First-principles data

Calculations on AlGa3TiO8 (space group Cm) with DFT (LDA) (remark: doubtful: it includes the strain energy of another functional's geometry) yield an E_mix (ref. Ga4TiO8 and Al4TiO8, both C2/m) of -0.494 meV atom⁻¹. With DFT (LDA), we obtain for Al2Ga2TiO8 (space group #12) (remark: doubtful: it includes the strain energy of another functional's geometry) an E_mix (ref. Ga4TiO8 and Al4TiO8, both C2/m) of 11.25 meV atom⁻¹.